Simulation summary

According to DFT (r2SCAN), TaNb3V8 [P3m1, No. 156] has a bulk elastic modulus of 200 GPa.